First-principles data

## ilmenite-type CuVO3 (space group R-3)
r²SCAN results
ratio of bulk to shear moduli (K/G): 4.43
longitudinal wave velocity: 6.32 km s⁻¹
transverse speed of sound: 2.63 km s⁻¹
mean sound velocity v_m: 2.98 km s⁻¹
Debye temp.: 413 K
minimum lattice contribution to the thermal conductivity: 1.4 W/m·K

## Mg2CuAu (space group Fm-3m, No. 225)
r²SCAN results
unscreened free-carrier plasma energy ħω_p: 8.38 eV
energy of the lowest-lying plasmon: 9.39 eV
plasmonic figure of merit −ε′/ε″ at 633 nm: 0.91
solar-weighted absorptance of an optically thick sample: 18 %
fraction of daylight transmitted by a 10-nm-thick film: 21 %
average interband contribution to Im(ε) in the 800–2500 nm range: 20

## HfPd6In (space group P4/mmm, No. 123)
r²SCAN results
d_NN(Hf–Pd): 2.79 Å
shortest Pd–Pd distance: 2.79 Å
d_NN(Pd–In): 2.82 Å

## Ni2CoMn3(PO4)6 (space group P1, No. 1)
r2SCAN+U results
energy above the convex hull: 40 meV/atom
crystal density: 3.64 g/cc